Calculated properties

| compound | symmetry | method | calculated band gap [eV] |
|---|---|---|---|
| C<sub>4</sub>Ge<sub>2</sub>PbSi<sub>5</sub> | P3m1 | HSE12s | 0.0 |
| As<sub>2</sub>Mg<sub>4</sub>NaP | P4/mmm | HSE06 | 1.3 |
| BaCuMg | P4/nmm | HSE12s | 0.0 |
| AuCuZr<sub>4</sub> | I422 | WC | 0.0 |